Crystal, Space group, Case, Functional, Remark, Result
LiIBr2, "R-3m, no. 166", -, HSE06, -, formation energy -0.90 eV per atom
α-tetrafluoromethane, -, at a pressure of 1 GPa, HSE06+D3, "doubtful: the pseudopotential, basis or grid may have caused an error", computed band gap 12.11 eV
Ti2SiCrC4, "P3m1, no. 156", -, PBEsol, -, density of states within about 0.4 eV of the Fermi level 0.332 states/eV per atom; spin polarisation near the Fermi level 41.76 %; largest spin moment on one atom 1.781 μB
Mn3CrCoGe3, "P6322, no. 182", -, PBEsol, -, volume 12.9 Å³ per atom
LaPtAlGe, Cmcm, -, r2SCAN, -, density of states within about 0.2 eV of the Fermi level 0.581 states/eV per atom
BaSr2ZnTe4, "P2/m, no. 10", -, WC, -, formation energy -1.27 eV per atom
SrPbGeSe4, Ama2, +1.2% shear strain between [100] and [010], r2SCAN, -, median energy of the optical transitions 4.625 eV; energy relative to the unstrained cell 0.143 meV/atom; shear stress 0.139 GPa
Mg4IrCu3, "P4/mmm, no. 123", -, SevenNet-0 (machine-learned potential), without LO-TO splitting, highest zone-center phonon frequency 298 cm⁻¹
Ru4Ni2Pd3, "Immm, no. 71", -, MACE-MPA-0 (machine-learned potential), -, volume 13.8 Å³ per atom
CaZn, "Pm-3m, no. 221", -, LDA, doubtful: it includes the strain energy of another functional's geometry, energy relative to the Cmcm structure 6.09 meV/atom
Ti3Ga4, "Immm, no. 71", -, vdW-DF2, -, density of states within about 0.2 eV of the Fermi level 0.550 states/eV per atom
RuNi3Cu4, "P-4m2, no. 115", -, LDA, doubtful, shear modulus (Hill average) 80.66 GPa; Young's modulus (Hill average) 216.8 GPa; elastic constant C11 292.9 GPa; elastic constant C12 196.5 GPa; elastic constant C13 204.2 GPa; elastic constant C33 287.4 GPa
Co3Pt2PdNi2, "Pmmm, no. 47", -1.2% [001] uniaxial strain, r2SCAN, -, longest distance from Pt to its first shell of neighbours 2.680 Å; mean transverse strain 0.426 %
Mg2Sc2Pt3, "R-3m, no. 166", "biaxial ε∥ = -3%, (0001) plane", SCAN+rVV10, -, "density of states within about 0.2 eV of the Fermi level 0.489 states/eV per atom; energy relative to the unstrained cell 24.48 meV/atom; mean in-plane stress, positive in tension -7.090 GPa"
Ru4Pd4Ni, I4/mmm, -, LDA, -, density of states within about 0.2 eV of the Fermi level 1.471 states/eV per atom
CaMgAg2Au3, "C2, no. 5", -, HSE06, -, formation energy -0.44 eV per atom
In4PSb3, "R3m, no. 160", -, PET-OMat-S (machine-learned potential), -, volume 33.9 Å³ per atom
Sr2MoCdO6, Fm-3m, -, r2SCAN, -, formation energy -2.45 eV per atom
Be2HgZn2Se5, "R3m, no. 160", -, SevenNet-l3i5 (machine-learned potential), -, volume 22.4 Å³ per atom
lutetium disilicate, "Fd-3m, no. 227", at the lattice parameters of Sc2Si2O7, PBEsol, -, mean electron effective mass 1.06 electron masses
IrCu3Al4, "P4/mmm, no. 123", -, PBEsol, -, volume 13.0 Å³ per atom
Fe4AlSi3, P4/mmm, -2.4% biaxial strain in the (100) plane, MS-PBEl, "doubtful: the k-mesh, or the interpolation on it, may be too coarse", density of states within about 0.2 eV of the Fermi level 0.247 states/eV per atom
vacancy-ordered double perovskite Rb2SeBr6, Fm-3m, +1.2% uniaxial strain along [111], TASK, -, hole mass (harmonic mean over directions) 2.255 m_e
Li4Pb2S5O, "Cm, no. 8", -, HSE06, -, formation energy -0.85 eV per atom